Calculated properties

With HSEsol, we obtain for Hf5Nb3In4 in Cm (remark: doubtful: the cell and its end members may not have kept one structure) a formation energy referenced to the Cmcm phases of Nb2In and Hf2In of 17.09 meV per atom.